Computed values

Compound; Symmetry; Case; Theory; Remark; Result
amorphous Ga-Zn oxide (Ga:Zn = 2:1); -; "O atom (bonded to 2 Ga and 1 Zn; 2.82 Å from the defect) at interstitial H (charge -1; as a hydroxyl; nearest metals Ga at 2.5 Å, Ga at 2.5 Å, Ga at 2.6 Å, Ga at 3.0 Å and Ga at 3.1 Å)"; DFT (r2SCAN); "not checked against measurements; a learned potential made the glass; metals trap two of the electrons; includes a lasting rearrangement of the glass; without the cell's charged background, about 0.2 eV higher per unit of positive charge; with the core hole its sign may differ"; "initial-state O 1s binding energy relative to the average for oxygen in the defect-free film -0.18 eV; change in the atom's initial-state O 1s binding energy on introducing the defect -0.28 eV"
isolated Re adatom on clean β-Mo2N(001); -; adsorbed without reacting with the surface; DFT (PBEsol); "the same calculation in r2SCAN+rVV10 missed its lab check; rests on an intact structure that is metastable against reacting with the surface"; E_b = E_slab + E_atom − E_slab+atom 6.03 eV
an extra P atom in amorphous NbN; -; relaxed from the largest voids, mean over sites; DFT (r2SCAN); a learned potential made the glass; "Q_B(P), relaxed site -0.56 e; V_Bader(P) at the energy minimum 17.0 Å³; local moment on the P atom at its resting site 0 Bohr magnetons; distance from P to its nearest neighbor at rest 2.10 angstrom"
bare Al(111); -; "surface Al atom (bonded to 9 Al, and to Ge of the adsorbate; 0.2 Å above the adsorbate-free surface's top heavy atom) beside the adsorbed product of the step GeH4 → GeH3* + H*, coverage 0.91 per nm²"; r2SCAN on r2SCAN+rVV10 geometries; the product may have lower forms; "initial-state Bader charge of Al (no core hole) 0.81 e; atoms-in-molecules (AIM) charge on Al with the core vacancy present and its charge counted -0.70 e"
Mn adatom on Ni(100); -; -; r2SCAN+rVV10; this method missed its lab check on metal adatoms; adsorption energy relative to the free atom (negative = bound) -3.809 eV
a-In–Ga–Zn–O with cation ratio In:Ga:Zn = 2:1:3; -; "H atom (neighbours Zn at 1.66 Å (which has 3 O), Zn at 1.69 Å (4 O); nearest O at 2.54 and 2.79 Å) at interstitial H (charge -1; as H on metal; nearest metals Zn at 1.7 Å, Zn at 1.7 Å, Zn at 2.6 Å, Zn at 2.7 Å and Zn at 3.0 Å)"; LAK on r2SCAN geometries; "such values missed their lab check, which had only other elements; a learned potential made the glass; usually not the lowest form at this charge; includes a lasting rearrangement of the glass"; "²H QCC (C_Q) 0.058 MHz; η_Q 0.59"
extra O atom at an interstitial site near the amorphous SiO2/amorphous InGaZnO4 interface; -; 5.1 Å into the amorphous InGaZnO4 from interface 1, bonded to 1 O at charge +2, bonded to 1 Ga + 1 In + 1 Zn at charge 0, Fermi level at the VBM of amorphous InGaZnO4, against O2 molecules; hybrid DFT (HSE06); "one site in one model; includes a wider rearrangement of the stack; not converged with the cell's size; its depth differs with its charge; not checked against measurements"; formation energy (q = +2) -2.08 eV
a-In–Ga–Zn–O with cation ratio In:Ga:Zn = 5:1:3; -; O atom (neighbours Ga at 1.85 Å (which has 4 O), In at 2.15 Å (6 O), In at 2.20 Å (5 O)), defect-free, melt-quenched sample 5, broadened by 1 eV, energy scale aligned to the experimental peak of ZnO; r2SCAN with a full core hole; "such values missed their lab check; a learned potential made the glass"; "E_onset (O K-edge, σ = 0.25 Mb) 531.68 eV; center of gravity of the O K-edge absorption from 528 to 548 eV 538.20 eV; O K-edge XAS peak position (1st of 2 peaks) 533.7 eV; position of the 2nd of 2 oxygen K-edge absorption peaks 536.8 eV"
initial complex of Zr(C2H5)F3 with Zn(C2H5)2 on the gas-phase ligand-exchange pathway to Zr(C2H5)2F2 + Zn(C2H5)F; -; multiplicity: singlet; ωB97M-V//ωB97X-D3(BJ); not checked against measurements; 298 K enthalpy referenced to the isolated reactants -20.5 kJ mol⁻¹
TaN; P-6m2; Br bound to the N vacancy; DFT (r2SCAN); "not checked against measurements; the small cell strains the interstitial, raising its energy"; "base-10 logarithm of the number of vacancies per host atom needed to bind half of the bromine atoms at 100 °C -114.8; base-10 logarithm of the number of vacancies per host atom needed to bind half of the bromine atoms at 400 °C -63.4; base-10 logarithm of the number of vacancies per host atom needed to bind half of the bromine atoms at 800 °C -39.6"
gaseous RuH2Cl2; -; name: dichlorodihydridoruthenium; G0W0@ωB97X-D3(BJ)//ωB97X-D3(BJ); not checked against measurements; "E_B of occupied level 7 (numbered from the HOMO, degenerate levels grouped) 12.4 eV; E_B of occupied level 8 (numbered from the HOMO, degenerate levels grouped) 12.7 eV; E_B of occupied level 9 (numbered from the HOMO, degenerate levels grouped) 13.1 eV; E_B of occupied level 10 (numbered from the HOMO, degenerate levels grouped) 13.4 eV; E_B of occupied level 11 (numbered from the HOMO, degenerate levels grouped) 13.9 eV; E_B of occupied level 12 (numbered from the HOMO, degenerate levels grouped) 14.5 eV"
P42/nmc tetragonal HfO2:(La,H), La on 3.12% of cation sites, H on 1.56% of anion sites; -; zero stress, one Hf31LaO63H special quasirandom structure (SQS); DFT (LDA); "not checked against measurements; the cell is held, and may deform if free"; average high-frequency dielectric constant ε_∞ 5.23